Within RPBE-D3//r²SCAN+rVV10, MeCHO adsorbed on Si(100)-(2×1), with one H on each dimer atom (not dissociated, surface concentration 0.85E14 cm-2) (remark: not checked against measurements; at best metastable, as a reacted form is lower in r2SCAN+rVV10) is found to have a binding energy to the surface (negative if bound) of -0.22 eV. Within r²SCAN+rVV10, PhSH adsorbed on amorphous Al2O3 with 7.2 OH per nm² (not dissociated, surface concentration 0.90E14 cm-2) (remark: not checked against measurements; one small patch, and a learned potential made the glass; the surface is metastable, as it has a lower form) is found to have a binding energy to the surface (negative if bound) of -1.07 eV.